Calculations on the Nb5W2(100) surface [I4/mmm] (4.8 Å thick) with optPBE-vdW yield a work function of 3.78 eV.